Calculated properties

At the r2SCAN level, heavily cadmium-doped GaSb (F-43m, 1.1×10²¹ dopant atoms/cm³ on 6.25% of the gallium sites) (periodically arranged neutral impurities, cell dimensions from r2SCAN+rVV10 for the undoped crystal, no spin-orbit interaction) (remark: not checked against measurements) shows a number of delocalised holes introduced per dopant of 1.
According to r2SCAN, V-doped Ge (Fd-3m, 6.8×10²⁰ cm⁻³, 1.56 at.% substitutional V) (periodic neutral impurities, r2SCAN lattice of the undoped host, spin-orbit coupling neglected, conduction band minimum taken at the L point) (remark: not checked against measurements) has a number of delocalised holes introduced per dopant of 1.
According to TASK on r²SCAN geometries, InAlP2 (P-4m2) with Zn on 3.12% of the Al sites (3.4×10²⁰ cm⁻³) (ordered alloy, periodic array of neutral dopants, at the undoped r2SCAN lattice, no spin-orbit coupling) (remark: not checked against measurements) has a number of delocalised holes introduced per dopant of 1.
According to HSE06 on r²SCAN geometries, SiGe (F-43m) with Zn on 3.12% of the Ge sites (7.3×10²⁰ cm⁻³) (ordered alloy, periodic array of neutral dopants, at the undoped r2SCAN lattice, no spin-orbit coupling) (remark: not checked against measurements) has a number of delocalised holes introduced per dopant of 2 and a calculated band gap Eg of the undoped host of 1.091 eV.
At the LAK on r²SCAN geometries level, GaAlAs2 (P-4m2) with Cd on 3.12% of the Al sites (3.4×10²⁰ cm⁻³) (ordered alloy, periodic array of neutral dopants, at the undoped r2SCAN lattice, no spin-orbit coupling) (remark: not checked against measurements) shows a number of delocalised holes introduced per dopant of 1.
At the HSE06 on r²SCAN geometries level, heavily carbon-doped AlAs (F-43m, 1.4×10²¹ dopant atoms/cm³ on 6.25% of the arsenic sites) (periodic dopants in charge state q = 0, undoped lattice parameters from r2SCAN, w/o SOC) (remark: not checked against measurements) shows a number of delocalised holes introduced per dopant of 1 and a calculated band gap Eg of the undoped host of 2.085 eV.
According to LAK on r²SCAN geometries, InSb (space group F-43m) doped with 9.0×10²⁰ cm⁻³ Cd occupying 6.25% of the In sublattice (periodically arranged neutral impurities, cell dimensions from r2SCAN+rVV10 for the undoped crystal, no spin-orbit interaction) (remark: not checked against measurements) has a number of delocalised holes introduced per dopant of 1.
According to TASK on r²SCAN geometries, Si3Ge in the P-4m2 structure with 6.25% substitution of Ge by Zn (7.5×10²⁰ cm⁻³) (long-range-ordered alloy, regularly spaced neutral dopants, constrained to the pristine r2SCAN cell, no SO coupling) (remark: not checked against measurements) has a number of delocalised holes introduced per dopant of 2.
According to LAK on r²SCAN+rVV10 geometries, N-doped HfS2 (P3̅m1), 2.08% N_S, 6.2×10²⁰ cm⁻³ (layered bulk, neutral dopants in a periodic supercell, undoped r2SCAN+rVV10 lattice parameters, without SOC) (remark: not checked against measurements) has a number of delocalised holes introduced per dopant of 1.
According to r2SCAN, GaP (F-43m) with Ge on 6.25% of the P sites (1.5×10²¹ cm⁻³) (periodic array of neutral dopants, at the undoped r2SCAN lattice, no spin-orbit coupling) (remark: not checked against measurements) has a number of delocalised holes introduced per dopant of 1.
At the TASK on r²SCAN geometries level, InSb (space group F-43m) doped with 9.0×10²⁰ cm⁻³ C occupying 6.25% of the Sb sublattice (periodically arranged neutral impurities, cell dimensions from r2SCAN+rVV10 for the undoped crystal, no spin-orbit interaction) (remark: not checked against measurements) shows a number of delocalised holes introduced per dopant of 1.
At the LAK on r²SCAN geometries level, heavily beryllium-doped AlP (F-43m, 1.5×10²¹ dopant atoms/cm³ on 6.25% of the aluminum sites) (periodic dopants in charge state q = 0, undoped lattice parameters from r2SCAN, w/o SOC) (remark: not checked against measurements) shows a number of delocalised holes introduced per dopant of 1.
According to HSE06 on r²SCAN geometries, heavily sodium-doped ZnTe (F-43m, 1.1×10²¹ dopant atoms/cm³ on 6.25% of the zinc sites) (periodically arranged neutral impurities, cell dimensions from r2SCAN+rVV10 for the undoped crystal, no spin-orbit interaction) (remark: not checked against measurements) has a number of delocalised holes introduced per dopant of 1 and a calculated band gap Eg of the undoped host of 2.283 eV.
According to LAK on r²SCAN geometries, heavily zinc-doped SiGe (F-43m, 1.5×10²¹ dopant atoms/cm³ on 6.25% of the silicon sites) (long-range-ordered alloy, regularly spaced neutral dopants, constrained to the pristine r2SCAN cell, no SO coupling) (remark: not checked against measurements) has a number of delocalised holes introduced per dopant of 2.